- Sr2Pt3AuGa4 (space group P-4m2), +2% biaxial strain in the (001) plane: mBEEF density of states within about 0.2 eV of the Fermi level 0.439 states/eV per atom